We ran r²SCAN on triclinic Al₂Ga₅Zn₂ (#2) and found that its states at the Fermi level is 0.34 per eV per atom.

We ran r2SCAN+U shifted to the HSE06 gap on CrV3O9 (C2/c) and found that its refractive index at long wavelengths is 2.08, its electronic permittivity is 4.35, its refractive index at 589 nm is 2.18, its birefringence at long wavelengths is 0.039, its birefringence at 589 nm is 0.038 and its Abbe number is 14.

We ran r²SCAN on tetragonal Mg₃Pd₁₂Sc (#123) and found that its plasma frequency is 4.50 eV, its rms Fermi velocity is 3.81 ×10⁵ m/s, its resistivity times mean free path is 11.4 ×10⁻¹⁶ Ω m², its lowest plasma frequency is 3.92 eV, its highest plasma frequency is 4.76 eV and its resistivity times mean free path along best axis is 10.5 ×10⁻¹⁶ Ω m².

When monoclinic phthalimide potassium salt (C₈H₄KNO₂) (#14) is calculated with r2SCAN+rVV10, the field gradient Vzz (K) is 1.89 ×10²¹ V/m², the field gradient's asymmetry (K) is 0.54, the quadrupole coupling size (K) is 2.76 MHz, the highest NQR line (K) is 1.45 MHz, the field gradient Vzz (N) is -5.21 ×10²¹ V/m² and the field gradient's asymmetry (N) is 0.79.